{"compound": "gas-phase formation of CrO2(SiCl3)Cl and HCl from CrO2Cl2 and SiHCl3 by silylation", "method": "ωB97X-D3(BJ)", "remark": "a species has a lower, rearranged form", "Cr-Si distance (new bond in the first product) [Å]": 2.37, "Cr-Si Mayer bond order (new bond in the first product)": 0.80, "Hirshfeld charge on the Cr in the first product [e]": 0.58}
{"compound": "bare TiN(100) slab", "system": "one impact of a neutral 5 eV F atom, incident along the normal, aimed at a point 0.1 Å from the highest Ti atom, on a line that passes 0.10 Å from Ti 0.2 Å below the top and 0.10 Å from N 2.2 Å below the top, slab at 0 K, at the moment of the greatest force on the projectile", "method": "r2SCAN molecular dynamics", "remark": "one trajectory, not a mean", "force on the projectile [eV/Å]": 50.7, "distance from the projectile to the nearest Ti atom [Å]": 1.28, "depth of the projectile (below the host's highest atom, negative above it) [Å]": -1.18}